wurtzite AlN with Mg on 12.5% of the cation sites and Hf on 12.5% of the cation sites, with the dopants confined to every second basal plane, stress-free, Al36Mg6Hf6N48 cell by DFT-LDA => basal-plane static dielectric constant at fixed strain 9.12, static dielectric tensor component ε_33 at fixed strain 10.90